Zn4S2SeTe (space group P4/mmm) was studied in r2SCAN meta-GGA, where its energy of formation equals -0.44 eV per atom.
Within DFT (PBEsol), NiPtCo2 (space group Pmma) (under 4 GPa pressure) is found to have a net moment of 1.06 μB per atom.
cupric oxide (space group R3m) was studied in MS1, where its density of states within about 0.2 eV of the Fermi level equals 1.130 states/eV per atom.
IrMo2O6 (space group P-3m1) was studied in r2SCAN meta-GGA (remark: not the ground state), where its elastic constant C13 equals 197.8 GPa, its elastic constant C33 equals 488.6 GPa, its elastic constant C44 equals 155.9 GPa, its largest spin moment on one atom equals 1.411 μB, its Poisson's ratio (Hill average) equals 0.359 and its longitudinal speed of sound in a polycrystal equals 6.855 km/s.
Al3CuNi4 (space group Pmmm) was studied in SG4, where its computed band gap equals 0.00 eV.
Li2BaSiO4 (space group I-42m) (+2% biaxial strain in the (100) plane) was studied in PET-OMat-S (machine-learned potential), where its energy relative to the unstrained cell equals 3.152 meV/atom and its mean in-plane stress, positive in tension equals 1.907 GPa.
Ni2Co3Si5 (space group P4/mmm) was studied in PET-OMat-S (machine-learned potential), where its energy of formation equals -0.36 eV per atom.
Pb5GeSe3S3 (space group P4/mmm) was studied in PET-MAD-S 1.6 (machine-learned potential), where its bulk modulus equals 53 GPa.
Within HSE12, anti-K2NiF4-type Bi2Ca4O (+1.5% [100] uniaxial strain) is found to have a computed band gap of 1.66 eV.
Within DSH, Mg2AgAlTe4 (space group I-42m) is found to have a computed band gap of 2.96 eV.
Al2PtCo (space group R3) was studied in HSE06 hybrid DFT, where its computed band gap equals 0.00 eV.
Within HSE06 hybrid DFT, InMnAgTe3 (space group Cm) (ferromagnetic alignment) is found to have a net moment of 0.83 μB per atom.